{"compound": "SnHfS4", "space_group": "Imma", "system": "Cr at the Sn position, 1 in 4", "method": "hybrid DFT (HSE06)", "remark": "doubtful: the moment doesn't fit the electron count, so bands are partly filled on this k-mesh", "calculated widest gap near the Fermi level [eV]": 0.641, "calculated gap between filled and empty levels [eV]": 0.000, "net spin moment of the cell [μB]": 2.5, "largest spin moment on one atom [μB]": 2.974}
{"compound": "SnZrS3Se", "space_group": "P3m1", "method": "HSE06@PBE", "calculated widest gap near the Fermi level [eV]": 1.242, "calculated gap between filled and empty levels [eV]": 1.242}
{"compound": "6H-carborundum", "system": "neutral C on the Si site (site 1 of 3), 48-atom cell", "method": "hybrid DFT (HSE06)", "calculated widest gap near the Fermi level [eV]": 2.412, "calculated gap between filled and empty levels [eV]": 2.412, "measured": "undoped SiC (6H, P63mc): band gap = 3.0 eV (300 K)"}
{"compound": "Li5GaN2Te", "space_group": "P4/mmm", "system": "Sb substituting for Te, 1 in 4", "method": "rSCAN", "calculated widest gap near the Fermi level [eV]": 0.206, "calculated gap between filled and empty levels [eV]": 0.050}